With transition-state theory on rev-vdW-DF2//r2SCAN+rVV10 (no better than guessing on published processes), we obtain for the initial uptake of bis(ethylcyclopentadienyl)ruthenium after the inhibitor acetylacetone (enol) (100 Pa; a full layer wherever it stays) on wurtzite CoO(0001) with 5.7 bridging OH per nm² (a model of cobalt's native oxide) versus methylated amorphous SiO2 (a model of SiOCH), with 2.8 Si-CH3 and 1.4 OH per nm² (precursor at 10 Pa) (remark: this method missed its lab check on sticking probabilities; first steps on ideal surfaces, not a film's selectivity; one patch of a glass that a learned potential made; the limits are for a further step that takes 1 s or no time; the slab may have a lower form; this approach missed its lab check on selectivity; this method nearly closes the oxide's gap; uptake on SiOCH may be too high; uptake on oxidised Co is rough) a lower limit of log10 of the uptake rate on oxidised Co over that on SiOCH at 150 °C of -13.8 and an upper limit of the base-10 logarithm of the uptake rate on oxidised cobalt relative to SiOCH at 150 °C of -10.9.